Simulation summary

DFT (PBE) run on CeRh4In3 intermetallic (P4/mmm, #123) finished: formation energy per atom = -0.5 eV/atom
DFT (r2SCAN) run on Mn2CoAl3 (P4/mmm) finished: formation energy per atom = -0.4 eV/atom
DFT (PBE) run on Lu5Mn2O12 (C2/m) finished: formation energy per atom = -2.9 eV/atom
DFT (PBE) run on rubidium hexafluoroantimonate (I41, #80) finished: formation energy per atom = -2.5 eV/atom
DFT (r2SCAN) run on magnesium titanium nitride (MgTi3N) (Pm-3m, #221) finished: formation energy per atom = -0.8 eV/atom
hybrid DFT (HSE06) run on LiAg(OH)2 (C2, #5) finished: formation energy per atom = -1.1 eV/atom
DFT (r2SCAN) run on U5C2PS2 (R-3m) finished: formation energy per atom = -1.1 eV/atom
DFT (r2SCAN) run on silver gallium bromide (AgGaBr4) (C2221, #20) finished: formation energy per atom = -0.8 eV/atom
r²SCAN+U run on Ba2Sr2NiO5 (R-3m) finished: formation energy per atom = -2.4 eV/atom
DFT (r2SCAN) run on layered perovskite SRO214 (I4/mmm, #139) finished: formation energy per atom = -2.4 eV/atom
DFT (r2SCAN) run on indium aluminum arsenide (InAl3As4) (Pmn21, #31) finished: formation energy per atom = -0.6 eV/atom
r²SCAN+rVV10 run on rock-salt yttrium monobismuthide (Fm-3m, #225) finished: formation energy per atom = -1.1 eV/atom [observed: formation enthalpy = -0.954 eV/atom (NaCl type)]
DFT (PBE) run on YSbF8 (C2/c, #15) finished: formation energy per atom = -3.0 eV/atom
DFT (r2SCAN) run on MgNiF6 (R-3) finished: formation energy per atom = -2.5 eV/atom
HSEsol run on BaMg5Sb4 (I-4m2) finished: formation energy per atom = -0.7 eV/atom
DFT (r2SCAN) run on thorium osmium boride (ThOs3B2) (P6/mmm, #191) finished: formation energy per atom = -0.4 eV/atom
DFT (r2SCAN) run on Na3(CO3)F (R-3c) finished: formation energy per atom = -2.1 eV/atom
r²SCAN+U run on lutetium bismuth indium oxide (LuBi2InO6) (R3, #146) finished: formation energy per atom = -2.1 eV/atom
DFT (PBE) run on erbium iridium boride (Er2Ir6B) (Cm, #8) finished: formation energy per atom = -0.6 eV/atom
r²SCAN+U run on FeF3 (R32) finished: formation energy per atom = -2.5 eV/atom [observed: FeF3 (R-3c): formation enthalpy = -1042 kJ/mol (298 K)]
r²SCAN+rVV10 run on RbAuCl3 (P21/c) finished: formation energy per atom = -1.3 eV/atom
DFT (PBE) run on rhodium bismuth antimonide (Rh2Bi3Sb3) (R-3, #148) finished: formation energy per atom = -0.3 eV/atom
DFT (r2SCAN) run on platinum tin bismuth antimonide (Pt4Sn6Bi3Sb3) (R3, #146) finished: formation energy per atom = -0.3 eV/atom
r²SCAN+rVV10 run on cesium rubidium chromium bromide (CsRbCr2Br6) (P4/mmm, #123) finished: formation energy per atom = -1.4 eV/atom
DFT (r2SCAN) run on Nb3Ni3Si2B (P-62m, #189) finished: formation energy per atom = -0.5 eV/atom
r²SCAN+rVV10 run on chromium dichloride (P21/c, #14) finished: formation energy per atom = -1.4 eV/atom [observed: CrCl2 (Pnnm): formation enthalpy = -94.56 kcal/mol (298 K)]
DFT (r2SCAN) run on Li7Lu3Cu2As6 (P-3m1) finished: formation energy per atom = -1.0 eV/atom
DFT (PBE) run on Sr3TaCuAs4 (C2) finished: formation energy per atom = -0.8 eV/atom
DFT (r2SCAN) run on iron rhodium selenide (FeRhSe4) (P21/c, #14) finished: formation energy per atom = -0.4 eV/atom
r²SCAN+rVV10 run on Ba4PI4F (I222, #23) finished: formation energy per atom = -2.1 eV/atom
DFT (r2SCAN) run on copper dichloride (Pbca, #61) finished: formation energy per atom = -0.7 eV/atom [observed: CuCl2 (C2/m): formation enthalpy = -220.1 kJ/mol (298 K)]
DFT (PBEsol) run on Ti3CuN (Cmcm) finished: formation energy per atom = -0.9 eV/atom